DFT results

With r2SCAN meta-GGA, we obtain for InHfF₅ (Imm2) (in the unit cell of InTiF₅) a lowest zone-centre optic mode frequency (negative when imaginary) of -86.39 cm-1, an average ε∞ of 2.612 and a static refractive index n(0) averaged over directions of 1.616. With HSE06 hybrid DFT, we obtain for GeAs2Te4 (R-3m) (-3.6% uniaxial strain along [1-100], other dimensions held) a calculated lowest direct band-gap energy E_dir of 0.424 eV.